Calculated properties

rev-vdW-DF2//r2SCAN+rVV10 gives the etch step (*Si)SiF3 + HF(g) + NH3(g) → *SiH + NH3(g) + SiF4(g) (HF breaking the last Si-Si back bond, with NH3 as the proton's relay; once the site has reacted with 2 HF) on (2×1)-reconstructed Si(100) carrying one H on every dimer atom (simulation cell with a 1.18 nm² cross-section parallel to the surface) (remark: r2SCAN+rVV10 missed its lab check on barriers; a higher saddle may lie on the way) an activation energy Ea, referenced to the adsorbed state of 0.64 eV.
optB88-vdW//rev-vdW-DF2 gives the elementary step SiH2I2* → SiH2I* + I* on tetragonal MoSi2(112) (Si termination) with C6H6 pre-adsorbed at 1.8 per nm² (1.65 nm² of surface per periodic cell) (remark: the same calculation in rev-vdW-DF2 missed its lab check on clean surfaces' barriers; an adsorbed state may be short-lived) a reverse barrier referenced to the products adsorbed separately of 1.42 eV.
rev-vdW-DF2 gives solid Al2(C11H23NO3)2(Me)2 (C11H23NO3 has SMILES COCCN(CC(C)(C)[O-])CC(C)(C)[O-]) (molecular crystal, space group P-1, 1 formula unit per primitive cell) a d_avg(Al–O) of 1.855 Å, a d_avg(Al–C) of 1.987 Å, a d_avg(Al–N) of 2.296 Å, a shortest intermolecular d(H···H) of 2.18 Å, a shortest intermolecular C···H distance of 2.85 Å and a shortest intermolecular d(C···C) of 3.49 Å.
r2SCAN+rVV10//rev-vdW-DF2 predicts that the reaction Ru(Me-amd)2(CO)2* → Ru(CH3NC(CH3)NCH2)(Me-amd)(CO)2* + H* on Al-terminated RuAl(100) precovered with 1.9 CH3CH(CH2)CH3 per nm² (1.61 nm² cell, Me-amd: N,N'-dimethylacetamidinate) (remark: the same calculation in rev-vdW-DF2 missed its lab check on clean surfaces' barriers; any barrier to entering the layer is left out) has an apparent activation barrier, referenced to the gas-phase reactant of -1.39 eV.
DD-PBE0 on HSE06 geometries predicts that Ge on Ga's site next to Li on Ga's site in wurtzite GaN (P63mc) (charge +1, spin 1, about C1 symmetry, nucleus: N with 3 Ga at 1.95 to 1.96 Å and 1 Li at 2.22 Å, 3.54 Å from the atom with the most spin) has an isotropic part of the nitrogen-14 hyperfine tensor of 11.2 MHz, a dipolar hyperfine coupling T of ¹⁴N (A∥ = A_iso + 2T) of 16.8 MHz, a CQ(¹⁴N) of 4.05 MHz and a Voronoi atomic spin population ρ of 0.720 electrons.
r²SCAN gives a complex of a P-for-Si substitution and a Ti-for-Hf substitution (PSi–TiHf) in HfSiO4 (I41/amd) (charge 0, C2v symmetry, local vibrational mode: the 2nd highest of 2) (remark: its lab check passed, but had no case like this; may lie within the host's longitudinal optical band) a mode frequency (harmonic) of 1134 1/cm.
TASK predicts that a near-interface V_N–H defect in the Al2O3/Al0.25Ga0.75N(0001) stack (1.5 Å deep in Al0.25Ga0.75N, interface 1, Ga-face (0001) Al0.25Ga0.75N/Al2O3) (remark: one site in one model; shallow levels aren't counted; the passivant doesn't stay bonded at the defect; includes a wider rearrangement of the stack; its depth differs with its charge) has a stable charge state at the VBM of Al0.25Ga0.75N of 4 e and a favored charge state under n-type-limit conditions, EF = EC of Al0.25Ga0.75N of -2 e.
r²SCAN predicts that a Ga atom (bonded to 4 O at 1.85 to 1.88 Å) in amorphous ternary oxide containing gallium and zinc in a mole ratio of 5 to 1 (defect-free, melt-quenched sample 6) (remark: such values missed their lab check; a learned potential made the glass) has a C_Q(⁷¹Ga) of 13.6 MHz and a ηQ of 0.70.
harmonic transition-state theory on RPBE//rev-vdW-DF2 gives the reaction Ir(CH2CHCHCH2)(Cp)* → Ir(cyclo[CCHCHCHCH])(CH2CHCHCH2)* + H* on Ir(111) (remark: an adsorbate's ring lies on the surface, and has nearly left its metal) a log₁₀(k_−1/s⁻¹), reverse step, per site with θ = 1 for each reacting adsorbate, T = 300 °C of -6.2.
r2SCAN ΔSCF on HSE06 geometries predicts that an O atom (bonded to 2 Ga at 1.88 to 1.89 Å, 1 Zn at 2.04 Å and 1 In at 2.21 Å; 2.6 Å from the defect's centre; 2.2 Å into the amorphous InGaZnO4 from the interface) at an O vacancy with added F (charge +1; 4.0 Å into the amorphous InGaZnO4 from the interface) in a stack of SiO2 on InGaZnO4 (both amorphous, model 2) (remark: atoms' shifts narrowly missed their lab check; one small model of the interface; includes a wider rearrangement of the stack; atoms move off their sites) has an oxygen 1s binding energy minus its average over the interior of the amorphous InGaZnO4 lacking the defect of 1.02 eV.
r²SCAN gives an O atom (bonded to 3 Ga; 2.79 Å from the defect) at an O vacancy holding one H (charge +1; as H on metal; the missing O was bonded to 1 In, 1 Ga and 1 Zn; nearest metals Ga at 1.9 Å, In at 2.2 Å, Zn at 2.2 Å, Ga at 3.4 Å and Ga at 3.6 Å) in amorphous In-Ga-Zn oxide (In:Ga:Zn = 1:4:1) (remark: not checked against measurements; a learned potential made the glass; without the cell's charged background, about 0.2 eV higher per unit of positive charge; with the core hole its sign may differ) an initial-state O 1s core-level binding energy shift relative to the O average in the defect-free film of 0.07 eV and a ΔEB(O 1s, initial state) with respect to the same site in the defect-free cell of -0.24 eV.
RPBE+D4 gives Mg substituting for Al at the coincidence interface of Al-terminated θ-CuAl2(001) with two sheets of graphene (one solute per 1.08 nm² of interface, 3:20 surface-cell match, rotation angle 15°, graphene under 3.5% and -0.4% in-plane strain) (remark: the same calculation in r2SCAN missed its lab check; an idealized interface, with no sites tried inside the graphene; its dispersion energy is unsure; its electronic state is unsure) a Rice-Wang change in work of separation per solute atom, solute on the CuAl2 fracture surface (negative if embrittling) of 0.05 eV.